{"compound": "Ca2NiPtGa", "space_group": "Imm2", "system": "at 4.5 GPa", "method": "MACE-MPA-0 (machine-learned potential)", "remark": "without LO-TO splitting", "highest zone-center phonon frequency [cm⁻¹]": 215}
{"compound": "monoclinic F1 Lu1 O3 Se1", "space_group": "P2₁/m", "system": "cell parameters taken from InSeO₃F", "method": "HISS", "computed smallest direct gap [eV]": 6.005}